Simulation summary

Task: estimate the DFT-LDA result for Cu3PdMg4 (space group P4/mmm, No. 123).
Answer: calculated band-gap energy 0.00 eV

Q: What does HSE06 hybrid DFT give for InMgSb (space group R3m)?
A: The calculated band-gap energy is 0.00 eV.

Q: What does r2SCAN+D3(BJ) give for C6H8B2Te4 (space group P-1, No. 2)?
A: The calculated band-gap energy is 1.68 eV.

Q: What does GGA-PBEsol give for CaH2 (calcium dihydride) (space group Fm-3m, No. 225) (initial space group Pa-3)?
A: The calculated band-gap energy is 0.00 eV.

Task: estimate the AM05 result for CdZnS2 (space group Amm2).
Answer: calculated band-gap energy 0.00 eV

Task: estimate the mBEEF result for IrLa6O12 (space group R-3, No. 148) ((0001) biaxial strain, ε = +3%).
Answer: calculated band-gap energy 0.95 eV

Q: What does HSE06 hybrid DFT give for Cs2Cu2ZrTe4 (space group C222) (-2.25% biaxial strain in the (001) plane)?
A: The calculated band-gap energy is 1.92 eV.

Task: estimate the DFT-LDA result for ordered Ag2Si0.5Ge0.5S3 (space group Cm, No. 8) (at p = 8 GPa).
Answer: calculated band-gap energy 1.02 eV

Q: What does evGW0@r2SCAN give for Ca3HfTiO7 (space group I4mm)?
A: The calculated band-gap energy is 4.21 eV.

Task: estimate the r2SCAN+D3(BJ)-ATM result for C11H7N (space group P21, No. 4) (at p = 1.5 GPa).
Answer: calculated band-gap energy 2.60 eV

Q: What does optPBE-vdW give for Pt4Ni5 (space group I4/mmm)?
A: The calculated band-gap energy is 0.00 eV.

Task: estimate the GGA-PBEsol result for SnNiLaSi (space group Cmcm, No. 63) (+1.8% shear deformation between [100] and [010]).
Answer: calculated band-gap energy 0.00 eV

Task: estimate the HSE06 hybrid DFT result for Bi2WO6 (bismuth tungsten oxide) (space group Aea2, No. 41) ((001) biaxial strain, ε = -3%).
Answer: calculated band-gap energy 3.31 eV

Q: What does r2SCAN+rVV10 give for GeSc4Se7 (space group P-3m1, No. 164)?
A: The calculated band-gap energy is 1.18 eV.

Task: estimate the optB88-vdW result for Zr3VSe5Te3 (space group P3m1, No. 156).
Answer: calculated band-gap energy 0.00 eV

Task: estimate the HSE06 hybrid DFT result for ordered Ga2.5Al0.5NP2 (space group P3m1, No. 156).
Answer: calculated band-gap energy 0.00 eV

Task: estimate the HSE06 hybrid DFT result for Ge2Al2S5 (space group P-3m1, No. 164).
Answer: calculated band-gap energy 0.00 eV

Task: estimate the HSE03 result for Al3CuNi4 (space group Pmmm, No. 47).
Answer: calculated band-gap energy 0.00 eV

Q: What does r2SCAN meta-GGA give for tetragonal yttrium dicarbide (space group I4/mmm, No. 139) (+2% axial strain in the [110] direction)?
A: The calculated band-gap energy is 0.00 eV.
Experimentally, unstrained YC2 (CaC2 type (C11a), body-centred tetragonal, I4/mmm) has a band gap of 0 eV (a metal, no gap).

Task: estimate the rev-vdW-DF2 result for AlB5N3Sb3 (space group Amm2, No. 38) (lattice fixed to that of AlB5N3As3).
Answer: calculated band-gap energy 0.00 eV

Task: estimate the DD-RSH-CAM result for C5H5BO4 (space group P21/c, No. 14) ((001) biaxial strain, ε = +1.2%).
Answer: calculated band-gap energy 5.40 eV

Task: estimate the mBEEF result for WIrCu4 (space group F-43m).
Answer: calculated band-gap energy 0.00 eV

Task: estimate the TASK result for Al3Rh4Ir2Ge3 (space group Pmmm, No. 47).
Answer: calculated band-gap energy 0.00 eV

Task: estimate the GGA-PBEsol result for Sc2MnZrO6 (space group R3).
Answer: calculated band-gap energy 1.64 eV